lithium indium diselenide (R-3m, rhombohedral) was studied in DFT (r2SCAN), where its gap slope with pressure equals -7.6 meV/GPa, its calculated gap slope with log volume equals 0.33 eV, its calculated least direct gap slope with log volume equals 0.12 eV and its hydrostatic bulk modulus equals 43.8 GPa.

C7H5BrN2 (P21/c) was studied in r2SCAN+rVV10, where its gap slope with pressure equals -119 meV/GPa, its calculated gap slope with log volume equals 1.34 eV, its calculated least direct gap slope with log volume equals 1.29 eV and its hydrostatic bulk modulus equals 11.3 GPa.

Within r2SCAN+U, NiAs2O4 (P42/mbc, tetragonal) is found to have a gap slope with pressure of 5.0 meV/GPa, a calculated gap slope with log volume of -0.36 eV, a calculated least direct gap slope with log volume of 1.75 eV, a log moment slope with log volume of -0.02 and a hydrostatic bulk modulus of 71.9 GPa.

AuIn5S8 (F-43m) was studied in DFT (r2SCAN), where its gap slope with pressure equals 56.3 meV/GPa, its calculated gap slope with log volume equals -4.30 eV, its calculated least direct gap slope with log volume equals -4.85 eV and its hydrostatic bulk modulus equals 76.5 GPa.

Within r2SCAN+rVV10, wurtz-stannite Ag2CdSnS4 is found to have a gap slope with pressure of 21.4 meV/GPa, a calculated gap slope with log volume of -1.25 eV, a calculated least direct gap slope with log volume of -1.25 eV and a hydrostatic bulk modulus of 58.3 GPa.

C14H12Ag2N8S2 (Aea2, orthorhombic) was studied in r2SCAN+rVV10, where its gap slope with pressure equals -22.5 meV/GPa, its calculated gap slope with log volume equals 0.26 eV, its calculated least direct gap slope with log volume equals 0.23 eV and its hydrostatic bulk modulus equals 11.6 GPa.

Within r2SCAN+rVV10, C18H20N2Se2 (P-1) is found to have a gap slope with pressure of -182 meV/GPa, a calculated gap slope with log volume of 1.99 eV, a calculated least direct gap slope with log volume of 2.02 eV and a hydrostatic bulk modulus of 11.0 GPa.

RbRe3Br10 (C2/m, monoclinic) was studied in r2SCAN+rVV10, where its gap slope with pressure equals -63.8 meV/GPa, its calculated gap slope with log volume equals 0.99 eV, its calculated least direct gap slope with log volume equals 0.92 eV and its hydrostatic bulk modulus equals 15.5 GPa.

Within DFT (r2SCAN), Rb2Mg(SeO4)2·6H2O (P21/c, monoclinic) is found to have a gap slope with pressure of 83.2 meV/GPa, a calculated gap slope with log volume of -2.09 eV, a calculated least direct gap slope with log volume of -2.22 eV and a hydrostatic bulk modulus of 25.2 GPa.

ilmenite-type sodium niobate was studied in DFT (r2SCAN), where its gap slope with pressure equals 10.3 meV/GPa, its calculated gap slope with log volume equals -0.80 eV, its calculated least direct gap slope with log volume equals -0.73 eV and its hydrostatic bulk modulus equals 77.9 GPa. When NaNbO3 (Pbcm) is measured, the bulk modulus is 157.5 GPa (298 K).

Within DFT (r2SCAN), KMgBO3 (P213, cubic) is found to have a gap slope with pressure of 83.3 meV/GPa, a calculated gap slope with log volume of -5.18 eV, a calculated least direct gap slope with log volume of -5.28 eV and a hydrostatic bulk modulus of 62.1 GPa.

Within r2SCAN+rVV10, EuMg2Sb2 (P-3m1, trigonal) is found to have a gap slope with pressure of -43.7 meV/GPa, a calculated gap slope with log volume of 1.89 eV, a calculated least direct gap slope with log volume of 1.47 eV, a log moment slope with log volume of 0.02 and a hydrostatic bulk modulus of 43.3 GPa.

Within r2SCAN+U, Co2IrO6 (P42/mnm, tetragonal) is found to have a gap slope with pressure of -3.1 meV/GPa, a calculated gap slope with log volume of 0.81 eV, a calculated least direct gap slope with log volume of 0.70 eV, a log moment slope with log volume of 1.91 and a hydrostatic bulk modulus of 264 GPa.

C6H10N8O12Sr (C2/c, monoclinic) was studied in r2SCAN+rVV10, where its gap slope with pressure equals -91.8 meV/GPa, its calculated gap slope with log volume equals 2.49 eV, its calculated least direct gap slope with log volume equals 2.49 eV and its hydrostatic bulk modulus equals 27.1 GPa.

Within DFT (r2SCAN), Zr7O11N2 (P1) is found to have a gap slope with pressure of 4.1 meV/GPa, a calculated gap slope with log volume of -0.84 eV, a calculated least direct gap slope with log volume of -0.93 eV and a hydrostatic bulk modulus of 205 GPa.

Within DFT (r2SCAN), silver aluminum selenide (P3m1, trigonal) is found to have a gap slope with pressure of 45.2 meV/GPa, a calculated gap slope with log volume of -3.12 eV, a calculated least direct gap slope with log volume of -3.01 eV and a hydrostatic bulk modulus of 69.2 GPa.